| Crystal | Space group | Method | Result |
|---|---|---|---|
| Y11Al2Ge8 | I4/mmm | DFT (r2SCAN) | mean Bader charge on yttrium atoms 1.58 e; mean Bader charge on aluminum atoms -0.86 e; mean Bader charge on germanium atoms -1.95 e |
| Ca2Pt6GeP | Pmmn | DFT (r2SCAN) | mean Bader charge on calcium atoms 1.49 e; mean Bader charge on platinum atoms -0.61 e; mean Bader charge on germanium atoms 0.49 e; mean Bader charge on phosphorus atoms 0.19 e |
| monoclinic La2CoPdO6 (lanthanum cobalt palladium oxide) | No. 14 | r2SCAN+U | computed E_g 1.46 eV |
| rhombohedral Y2Au3Sn2 intermetallic | No. 166 | DFT (r2SCAN) | occupation n_4d per Y atom 2.2; E_F-referenced center of mass of the occupied Y 4d partial DOS -2.98 eV; occupation n_5d per Au atom 9.6; E_F-referenced center of mass of the occupied Au 5d partial DOS -5.20 eV; occupation n_5s per Sn atom 1.5; E_F-referenced center of mass of the occupied Sn 5s partial DOS -7.96 eV |